First-principles data

Q: What does PET-OMAD-S (machine-learned potential) give for a neutral sulfur monovacancy (V_S) (site 3 of 3) in trigonal ordered CdS0.75Se0.25 (P3m1) (32-atom cell, μi = μi(pure element))?
A: The ΔEf is 2.65 eV.

Q: What does rev-vdW-DF2 give for a neutral antimony monovacancy (V_Sb) (next to 3 S and 3 Se) in monoclinic ordered Sb2S1.5Se1.5 (Pm) (40-atom cell, μi = μi(pure element))?
A: The ΔEf is 2.44 eV.

Q: What does DFT (PBEsol) give for a neutral silicon monovacancy (V_Si) (next to 4 Mo, 5 Si and 1 W) in orthorhombic Mo2WSi6 (C222) (36-atom cell, μi = μi(pure element))?
A: The ΔEf is 1.59 eV.

Task: estimate the PET-OMat-S (machine-learned potential) result for a neutral yttrium monovacancy (V_Y) in monoclinic GaYInScN4 (P2/m) (32-atom cell, μi = μi(pure element)).
Answer: ΔEf 7.58 eV

Task: estimate the DFT (PBEsol) result for a neutral silicon monovacancy (V_Si) (site 2 of 4) in monoclinic ordered Sn0.1Si0.4Ge0.5 (Cm) (30-atom cell, μi = μi(pure element)).
Answer: ΔEf 2.48 eV

Q: What does DFT (PBEsol) give for a neutral sulfur monovacancy (V_S) in orthorhombic AlScCS (Pmm2) (32-atom cell, μi = μi(pure element)) (remark: doubtful: it includes the strain energy of another functional's geometry)?
A: The ΔEf is 4.17 eV.

Q: What does BLYP give for neutral tin on the manganese site (Sn_Mn) in C1b SnMnAu (24-atom cell, μi = μi(pure element)) (remark: doubtful: it includes the strain energy of another functional's geometry)?
A: The ΔEf is 1.01 eV.

Q: What does DFT (PBE) give for a neutral tin monovacancy (V_Sn) in A15 SnZr3 (Pm-3n) (supercell size: 32 atoms, chemical potential limit: Zr-rich) (remark: doubtful: it includes the strain energy of another functional's geometry)?
A: The ΔEf is 2.47 eV.

Task: estimate the r²SCAN+SOC result for a neutral N-on-C antisite in HfZr3CN3 (Pmmm) (32-atom cell, from the pure elements) (remark: doubtful: it includes the strain energy of another functional's geometry).
Answer: ΔEf -1.46 eV

Task: estimate the DFT (PBE) result for neutral carbon on the germanium site (C_Ge) in trigonal GeSi5C6 (P3m1) (48-atom cell, μi = μi(pure element)) (remark: doubtful: it includes the strain energy of another functional's geometry).
Answer: ΔEf 1.72 eV

Q: What does MACE-MPA-0 (machine-learned potential) give for a neutral silicon monovacancy (V_Si) (site 2 of 2) in orthorhombic ZnSiO3 (Imm2) (30-atom cell, μi = μi(pure element))?
A: The ΔEf is 11.68 eV.

Task: estimate the MACE-MPA-0 (machine-learned potential) result for neutral sulfur on the cobalt site (S_Co) in shandite-type Sn2Co3S2 (28-atom cell, μi = μi(pure element)).
Answer: ΔEf 2.74 eV

Task: estimate the r2SCAN meta-GGA result for a neutral selenium monovacancy (V_Se) in sulvanite-type TaCu3Se4 (32-atom cell, μi = μi(pure element)).
Answer: ΔEf 4.08 eV

Task: estimate the PBE+D3(BJ) result for a neutral zinc interstitial (Zn_i) in tetragonal ordered Cd0.5Zn0.5O (P-4m2) (32-atom cell, μi = μi(pure element)) (remark: doubtful: it includes the strain energy of another functional's geometry).
Answer: ΔEf 2.37 eV

Q: What does DFT (PBE) give for a neutral phosphorus interstitial (P_i) in tetragonal Ga4NP3 (P-4m2) (32-atom cell, μi = μi(pure element))?
A: The ΔEf is 1.20 eV.

Task: estimate the PET-MAD-S 1.6 (machine-learned potential) result for a neutral aluminum monovacancy (V_Al) in C15 Al2Sc (Fd-3m) (supercell size: 24 atoms, chemical potential limit: Sc-rich).
Answer: ΔEf 1.00 eV

Q: What does DFT (PBEsol) give for a neutral arsenic monovacancy (V_As) (site 2 of 4) in triclinic ordered Ga0.125Al0.875As0.5Sb0.5 (P1) (32-atom cell, μi = μi(pure element)) (remark: doubtful: it relaxed to a cell whose proportions differ from the given one's by over 8%)?
A: The ΔEf is 3.14 eV.

Q: What does PBEsol+D3(BJ) give for neutral aluminum on the gallium site (Al_Ga) in rhombohedral ordered Ga0.5Al1.5O3 (R3) (40-atom cell, μi = μi(pure element)) (remark: doubtful: it includes the strain energy of another functional's geometry)?
A: The ΔEf is -3.00 eV.

Q: What does r²SCAN+rVV10 give for a neutral tin interstitial (Sn_i) in monoclinic SnGe2Sb6S3Te9 (Cm) (42-atom cell, μi = μi(pure element)) (remark: doubtful)?
A: The ΔEf is 1.70 eV.

Task: estimate the DFT (PBE) result for a neutral magnesium monovacancy (V_Mg) in C15b Laves phase SnCu4Mg (24-atom cell, μi = μi(pure element)) (remark: doubtful: it includes the strain energy of another functional's geometry).
Answer: ΔEf 1.45 eV

Task: estimate the r²SCAN+D3(BJ) result for a neutral nitrogen monovacancy (V_N) (next to 4 Sc and 2 Y) in monoclinic YSc4N5 (C2/m) (50-atom cell, μi = μi(pure element)) (remark: doubtful: it includes the strain energy of another functional's geometry).
Answer: ΔEf 3.88 eV

Q: What does SevenNet-l3i5 (machine-learned potential) give for a neutral interstitial hydrogen atom (H_i) in CdI2-type PdTe2 (supercell size: 27 atoms, chemical potential limit: Pd-rich)?
A: The ΔEf is 0.68 eV.

Q: What does DFT (PBEsol) give for a neutral arsenic interstitial (As_i) in marcasite-type RuAs2 (supercell size: 24 atoms, chemical potential limit: Ru-rich)?
A: The ΔEf is 5.44 eV.

Q: What does DFT (PBEsol) give for a neutral sulfur monovacancy (V_S) in 2H-MoS2 (P6_3/mmc) (24-atom supercell at +1% equibiaxial strain parallel to (0001), Mo-rich growth conditions) (remark: doubtful: it includes the strain energy of another functional's geometry)?
A: The ΔEf is 1.73 eV.